DFT results

[r²SCAN] ScHf2Fe9 [R-3m], +3% biaxial strain in the (0001) plane: density of electronic states g(E) within roughly 0.4 eV on either side of the Fermi level = 0.536 states/eV per atom, degree of spin polarisation around EF = -22.82 %, largest single-site spin moment (m_max) = 2.533 μB
[rVV10] CuScBrI3 [P1] (remark: doubtful): CBM effective mass = 2.73 m_0